First-principles data

An O atom (neighbours Ga at 1.83 Å (which has 4 O), Zn at 1.87 Å (4 O), Zn at 1.91 Å (4 O)) in amorphous Ga-Zn oxide (Ga:Zn = 1:1) (defect-free, quenched sample 3, 1 eV broadening, energy scale calibrated to ZnO's measured peak) was studied in LAK with a full core hole on r2SCAN geometries (remark: not checked against measurements; a learned potential made the glass), where its O K-edge σ_abs at peak 1 of 3 equals 1.14 Mb, its O K-edge absorption cross section at the 2nd of 3 peaks equals 0.59 Mb and its oxygen K-edge X-ray absorption cross section at peak 3 of 3 equals 0.40 Mb.